First-principles data

C9H10NO9Sm [P-1, No. 2] by r2SCAN+rVV10 → out-of-plane distance between a layer's outermost nuclei 14.79 angstrom, interlayer spacing in the crystal 9.79 angstrom, shortest distance between atoms in adjacent layers 1.75 angstrom
Lu(NO3)(OH)2 [P21] by r2SCAN+rVV10 → out-of-plane distance between a layer's outermost nuclei 8.77 angstrom, interlayer spacing in the crystal 7.65 angstrom, shortest distance between atoms in adjacent layers 1.91 angstrom
LaAt3 [Cmcm, No. 63] by r2SCAN+rVV10 → out-of-plane distance between a layer's outermost nuclei 5.08 angstrom, interlayer spacing in the crystal 7.25 angstrom, shortest distance between atoms in adjacent layers 4.35 angstrom
CaBi2O7B2 [Pnma, No. 62] by r2SCAN+rVV10 → out-of-plane distance between a layer's outermost nuclei 3.91 angstrom, interlayer spacing in the crystal 6.23 angstrom, shortest distance between atoms in adjacent layers 2.86 angstrom
C24H16Cd2N18 [P-1, No. 2] by r2SCAN+rVV10 → out-of-plane distance between a layer's outermost nuclei 11.51 angstrom, interlayer spacing in the crystal 9.35 angstrom, shortest distance between atoms in adjacent layers 2.27 angstrom
Cu2RuO5 (copper ruthenium oxide) [P4mm, No. 99] by r2SCAN+rVV10 → out-of-plane distance between a layer's outermost nuclei 2.56 angstrom, strain ε of the layer when freed from the bulk 0.0 %, interlayer spacing in the crystal 4.87 angstrom, shortest distance between atoms in adjacent layers 3.02 angstrom
Y4P2Se [R-3m, No. 166] by r2SCAN+rVV10 → out-of-plane distance between a layer's outermost nuclei 9.79 angstrom, strain ε of the layer when freed from the bulk -0.2 %, interlayer spacing in the crystal 12.95 angstrom, shortest distance between atoms in adjacent layers 3.82 angstrom
CrO2F2 [P2_1/c, No. 14] by r2SCAN+rVV10 → out-of-plane distance between a layer's outermost nuclei 4.58 angstrom, interlayer spacing in the crystal 5.71 angstrom, shortest distance between atoms in adjacent layers 2.88 angstrom
Sr-Pd-In compound Sr2PdIn [R3m, No. 160] by r2SCAN+rVV10 → out-of-plane distance between a layer's outermost nuclei 3.90 angstrom, strain ε of the layer when freed from the bulk 0.8 %, interlayer spacing in the crystal 7.80 angstrom, shortest distance between atoms in adjacent layers 4.59 angstrom
PdTe4 (palladium telluride) [Pmna, No. 53] by r2SCAN+rVV10 → out-of-plane distance between a layer's outermost nuclei 4.14 angstrom, interlayer spacing in the crystal 7.01 angstrom, shortest distance between atoms in adjacent layers 3.50 angstrom
C6H6NNaO3S [P21/c] by r2SCAN+rVV10 → out-of-plane distance between a layer's outermost nuclei 13.40 angstrom, interlayer spacing in the crystal 13.66 angstrom, shortest distance between atoms in adjacent layers 2.34 angstrom
ZrSnSe3S [Pmn21] by r2SCAN+rVV10 → out-of-plane distance between a layer's outermost nuclei 3.13 angstrom, strain ε of the layer when freed from the bulk 0.0 %, interlayer spacing in the crystal 6.17 angstrom, shortest distance between atoms in adjacent layers 3.75 angstrom